Computed values

Calculations on Rh(EtCp)(cod) adsorbed on Rh(211) precovered with 11.2 H per nm² (1.78 nm² cell, cod: 1,5-cyclooctadiene) with rev-vdW-DF2 (remark: an adsorbate's ring lies on the surface, and has nearly left its metal) yield a shortest bond from adsorbate Rh to surface Rh of 2.69 Å, a shortest bond from adsorbate C to surface Rh of 2.15 Å, a longest C-C bond length within the adsorbate of 1.55 Å and a longest Rh-C bond length within the adsorbate of 2.26 Å.